Computed values

Ni3 Si1 (Pm-3m), Arᵢ center, another low site, Ar takes a site of Si and pushes that atom out, Ar next to 11 Ni and 2 Si, host Si/Ni displaced off the lattice sites, 0.51 Å from the nearest ideal Si site by r2SCAN -> Bader charge of Ar -0.23 e, Bader volume of Ar 12.8 Å³